{"compound": "PdPt2F9", "space_group": "P321", "method": "PBEsol", "mass per unit volume [g/cc]": 6.229, "average nearest-neighbor distance ⟨d_NN⟩ [Å]": 1.986, "unit-cell parameter a [Å]": 5.303, "lattice parameter c [Å]": 7.308, "mean nearest-neighbour (NN) distance of palladium for a coordination number of 6 [Å]": 2.144, "mean nearest-neighbour (NN) distance of platinum for a coordination number of 6 [Å]": 1.989}
{"compound": "BaAuAl2Ge", "space_group": "I4mm", "system": "(100) surface, 11.1 Å film", "method": "r2SCAN+SOC", "electronic DOS in a window of about ±0.2 eV centered on the Fermi energy [states/eV per atom]": 0.370}